Computed values

BiSbAsPO8 in Pm, #6 / HSE06 hybrid DFT (remark: doubtful: it includes the strain energy of another functional's geometry) / energy of mixing from BiSbAs2O8 and BiSbP2O8 in the Pm structure 9.410 meV/atom